Calculated properties

tetragonal ZnCu2CaBa2O6 [P4/mmm] was studied in HSE12s, where its calculated energy band gap equals 0.00 eV.
monoclinic NbTaYLaO8 [C2] was studied in GW (G0W0@HSE06), where its calculated energy band gap equals 5.95 eV.